DFT results

crystal  symmetry  theory  result
BaSrZnN2  I4mm, tetragonal  r2SCAN meta-GGA  mean on site force constant (Ba) 99 N/m; mean on site force constant (Sr) 74 N/m; mean on site force constant (Zn) 229 N/m; mean on site force constant (N) 143 N/m
Li4BiRhO6  C2, monoclinic  r2SCAN meta-GGA  highest phonon frequency 639 cm-1; highest longitudinal phonon frequency at gamma 639 cm-1; mean phonon frequency 339 cm-1; Debye temperature of the mean phonon frequency 650 K; widest phonon gap 0 cm-1; zero point energy 63.0 meV/atom